Co6Ga2Mn3Sn (P-3m1), at the lattice parameters of Mn3Co6Ga2Ge by PBE → net moment 1.10 μB per atom
PtRb2S2 (Immm), -3% isotropic strain within the (001) plane by PBE → energy relative to the unstrained cell 15.65 meV/atom, mean in-plane stress, positive in tension -3.082 GPa
wurtzite AlAs (P6_3mc), +3% biaxial strain parallel to (0001), zero out-of-plane strain by PBE+D2 → calculated smallest direct gap 1.295 eV [measured: unstrained AlAs (F-43m): smallest direct gap 3.1 eV]
Bi4Sr3 (Fdd2) by SevenNet-0 (machine-learned potential) → lowest optical phonon at the zone centre (negative if imaginary) 17.65 cm⁻¹
Au3Cu2Pd2Si3 (P2/m) by PBEsol → mean distance from the Cu site to its 10 nearest neighbours 2.645 Å
HfWO5 (I4mm) by TPSS (remark: doubtful: it includes the strain energy of another functional's geometry) → energy of formation -2.55 eV per atom
BiPd2Zn (Fm-3m), at the lattice parameters of Pd2AgBi by PBE → calculated band gap 0.00 eV
BrNTi2 (Pmm2) by PBE → density of states within about 0.2 eV of the Fermi level 0.588 states/eV per atom, mean Fermi velocity 2.209 10⁵ m/s